- a single Mn adatom on bare CoSi2(111), ending in a Si-Co-Si trilayer, unreacted with the surface: r2SCAN+rVV10 (remark: this method missed its lab check) E_b = E_slab + E_atom − E_slab+atom 4.55 eV
- isolated Zn atom on the clean (10-10) surface of wurtzite-phase ZnO, prior to any reaction with the substrate: PBEsol (remark: the same calculation in r2SCAN+rVV10 missed its lab check) E_b = E_slab + E_atom − E_slab+atom 0.91 eV
- isolated Pd adatom on a 1T-PtSe2 monolayer, prior to any reaction with the substrate: rev-vdW-DF2 (remark: the same calculation in r2SCAN+rVV10 missed its lab check) E_b = E_slab + E_atom − E_slab+atom 2.46 eV